Computed values

Task: estimate the HSE06 on r2SCAN geometries result for an O atom (bonded to 2 In and 1 Ga; to 2 In, 1 Ga and 1 Zn without the defect; 3.24 Å from the defect) at an O vacancy (charge +2; the missing O was bonded to 1 In and 3 Zn; nearest metals Zn at 1.9 Å, Zn at 2.1 Å, In at 2.6 Å, Zn at 2.9 Å and Ga at 3.3 Å) in amorphous InGaZnO₄ generated with a cooling rate of 270 K/ps (remark: such values missed their lab check; a learned potential made the glass; includes a lasting rearrangement of the glass).
Answer: electric quadrupole coupling constant C_Q of the O-17 nucleus 3.06 MHz

Task: estimate the LAK on r2SCAN geometries result for an O atom (bonded to 2 In and 2 Zn; 3.33 Å from the defect) at an O vacancy holding one H (charge +1; as H on metal; the missing O was bonded to 3 In and 1 Zn; nearest metals Zn at 2.0 Å, In at 2.2 Å, In at 2.2 Å, In at 2.7 Å and Zn at 3.3 Å) in a-In-Zn-O (cation ratio In:Zn = 1:1) (remark: such values missed their lab check; a learned potential made the glass).
Answer: electric quadrupole coupling constant C_Q of the O-17 nucleus -1.61 MHz

Q: What does r2SCAN meta-GGA give for an O atom (bonded to 2 In and 1 Ga; 2.20 Å from the defect) at interstitial H (charge -1; as a hydroxyl; nearest metals Ga at 2.4 Å, Zn at 2.7 Å, Ga at 2.9 Å, In at 3.1 Å and In at 3.2 Å) in amorphous In-Ga-Zn-O (In:Ga:Zn = 1:3:2) (remark: such values missed their lab check; a learned potential made the glass; metals trap two of the electrons, and in HSE06 such forms are almost never as stable as charge +1; includes a lasting rearrangement of the glass)?
A: The electric quadrupole coupling constant C_Q of the O-17 nucleus is 5.59 MHz and the quadrupolar asymmetry is 0.15.

Q: What does LAK on r2SCAN geometries give for an O atom (bonded to 1 In and 2 Ga; to 1 In and 3 Ga without the defect; 3.14 Å from the defect) at interstitial H (charge -1; as a hydroxyl; nearest metals Ga at 2.4 Å, Ga at 2.5 Å, Ga at 2.9 Å, In at 3.1 Å and Ga at 3.3 Å) in amorphous In-Ga-Zn-O (In:Ga:Zn = 1:4:1) (remark: such values missed their lab check; a learned potential made the glass; metals trap two of the electrons, and in HSE06 such forms are almost never as stable as charge +1; the sign means little, as η is near 1)?
A: The electric quadrupole coupling constant C_Q of the O-17 nucleus is 3.87 MHz.

Q: What does LAK on r2SCAN geometries give for an O atom (bonded to 4 In; 3.11 Å from the defect) at an O vacancy (charge 0; the missing O was bonded to 3 In and 1 Zn; nearest metals In at 1.8 Å, Zn at 2.4 Å, In at 2.6 Å, In at 2.7 Å and In at 3.0 Å) in amorphous In-Zn oxide (In:Zn = 5:1) (remark: such values missed their lab check; a learned potential made the glass; it may ionize in a larger cell)?
A: The electric quadrupole coupling constant C_Q of the O-17 nucleus is 1.21 MHz.

Q: What does LAK on r2SCAN geometries give for an O atom (bonded to 2 In and 1 Ga; 3.05 Å from the defect) at interstitial H (charge +1; as a hydroxyl; nearest metals In at 2.7 Å, In at 2.7 Å, In at 2.8 Å, In at 3.2 Å and Ga at 3.4 Å) in amorphous In-Ga-Zn-O (In:Ga:Zn = 2:1:1) (remark: such values missed their lab check; a learned potential made the glass)?
A: The electric quadrupole coupling constant C_Q of the O-17 nucleus is 3.99 MHz.

Q: What does HSE06 on r2SCAN geometries give for an O atom (bonded to 1 In and 2 Ga; 2.95 Å from the defect) at an O vacancy holding one H (charge -1; as H on metal; the missing O was bonded to 2 In, 1 Ga and 1 Zn; nearest metals Ga at 2.0 Å, In at 2.2 Å, In at 2.2 Å, Zn at 2.3 Å and In at 3.4 Å) in amorphous In-Ga-Zn-O (In:Ga:Zn = 5:1:3) (remark: such values missed their lab check; a learned potential made the glass; it may ionize in a larger cell; metals trap two of the electrons, and in HSE06 such forms are almost never as stable as charge +1)?
A: The electric quadrupole coupling constant C_Q of the O-17 nucleus is 5.77 MHz.

Task: estimate the HSE06 on r2SCAN geometries result for an O atom (bonded to 2 In and 2 Zn; 3.07 Å from the defect) at an O vacancy holding one H (charge +1; as H on metal; the missing O was bonded to 2 In, 1 Ga and 1 Zn; nearest metals Ga at 1.9 Å, In at 2.4 Å, In at 2.5 Å, Zn at 2.6 Å and In at 3.4 Å) in amorphous In-Ga-Zn-O (In:Ga:Zn = 3:1:1) (remark: such values missed their lab check; a learned potential made the glass).
Answer: electric quadrupole coupling constant C_Q of the O-17 nucleus -2.68 MHz

Task: estimate the LAK on r2SCAN geometries result for an O atom (bonded to 2 In and 2 Zn; 2.68 Å from the defect) at an O vacancy holding one H (charge +1; as H on metal; the missing O was bonded to 1 In and 3 Zn; nearest metals Zn at 1.8 Å, In at 2.1 Å, Zn at 2.3 Å, Zn at 2.5 Å and Zn at 3.6 Å) in amorphous In-Ga-Zn oxide (In:Ga:Zn = 1:1:2) (remark: such values missed their lab check; a learned potential made the glass).
Answer: electric quadrupole coupling constant C_Q of the O-17 nucleus 2.11 MHz

Task: estimate the HSE06 on r2SCAN geometries result for an O atom (neighbours In at 2.16 Å (which has 6 O), In at 2.19 Å (5 O), In at 2.21 Å (5 O), In at 2.41 Å (6 O); 1.77 Å from the defect) at an O vacancy (charge +2; the missing O was bonded to 3 In; nearest metals In at 1.7 Å, In at 2.3 Å, In at 2.4 Å, In at 3.1 Å and In at 3.3 Å) in amorphous In-Ga-Zn-O (In:Ga:Zn = 10:1:1) (remark: such values missed their lab check; a learned potential made the glass; includes a lasting rearrangement of the glass).
Answer: electric quadrupole coupling constant C_Q of the O-17 nucleus 2.80 MHz and quadrupolar asymmetry 0.71

Task: estimate the HSE06 on r2SCAN geometries result for an O atom (bonded to 2 Ga and 1 Zn; to 1 In and 2 Ga without the defect; 3.17 Å from the defect) at an O vacancy holding two H (charge 0; as two H on metals; the missing O was bonded to 2 In and 2 Zn; nearest metals In at 2.2 Å, In at 2.2 Å, Zn at 2.6 Å, Zn at 3.1 Å and In at 3.7 Å) in amorphous In-Ga-Zn-O (In:Ga:Zn = 2:1:2) (remark: such values missed their lab check; a learned potential made the glass).
Answer: electric quadrupole coupling constant C_Q of the O-17 nucleus 4.40 MHz

Task: estimate the HSE06 on r2SCAN geometries result for an O atom (bonded to 2 In and 2 Zn at 1.98 to 2.43 Å) in amorphous In-Ga-Zn-O (In:Ga:Zn = 3:1:2) (defect-free, quenched sample 6) (remark: such values missed their lab check; a learned potential made the glass).
Answer: electric quadrupole coupling constant C_Q of the O-17 nucleus 3.90 MHz

Task: estimate the LAK on r2SCAN geometries result for an O atom (of a hydroxyl; neighbours Zn at 1.98 Å (which has 5 O), In at 2.23 Å (5 O), In at 2.38 Å (6 O); H at 0.973 Å; 0.97 Å from the defect) at interstitial H (charge -1; as a hydroxyl; nearest metals Zn at 2.4 Å, In at 2.6 Å, In at 2.6 Å, In at 3.0 Å and In at 3.0 Å) in amorphous In-Ga-Zn-O (In:Ga:Zn = 4:2:3) (remark: such values missed their lab check; a learned potential made the glass; it may ionize in a larger cell; metals trap two of the electrons, and in HSE06 such forms are almost never as stable as charge +1; includes a lasting rearrangement of the glass; the sign means little, as η is near 1).
Answer: electric quadrupole coupling constant C_Q of the O-17 nucleus -6.43 MHz and quadrupolar asymmetry 0.82

Q: What does LAK on r2SCAN geometries give for an O atom (bonded to 1 Ga and 2 Zn; 2.70 Å from the defect) at interstitial H (charge -1; as a hydroxyl; nearest metals Zn at 2.4 Å, Ga at 2.5 Å, Zn at 2.5 Å, Zn at 2.5 Å and Ga at 3.0 Å) in a-Ga-Zn-O (cation ratio Ga:Zn = 1:2) (remark: such values missed their lab check; a learned potential made the glass; metals trap two of the electrons, and in HSE06 such forms are almost never as stable as charge +1)?
A: The electric quadrupole coupling constant C_Q of the O-17 nucleus is 5.13 MHz.

Q: What does LAK on r2SCAN geometries give for an O atom (bonded to 1 In, 1 Ga and 2 Zn at 1.81 to 2.44 Å) in amorphous In-Ga-Zn-O (In:Ga:Zn = 1:1:4) (defect-free, quenched sample 3) (remark: such values missed their lab check; a learned potential made the glass)?
A: The electric quadrupole coupling constant C_Q of the O-17 nucleus is 3.47 MHz.

Task: estimate the r2SCAN meta-GGA result for an O atom (bonded to 4 Zn; 3.21 Å from the defect) at an O vacancy holding one H (charge +1; as H on metal; the missing O was bonded to 2 In and 2 Zn; nearest metals In at 2.1 Å, Zn at 2.2 Å, In at 2.5 Å, Zn at 2.7 Å and Zn at 2.7 Å) in a-In-Zn-O (cation ratio In:Zn = 1:3) (remark: such values missed their lab check; a learned potential made the glass).
Answer: electric quadrupole coupling constant C_Q of the O-17 nucleus 4.62 MHz and quadrupolar asymmetry 0.08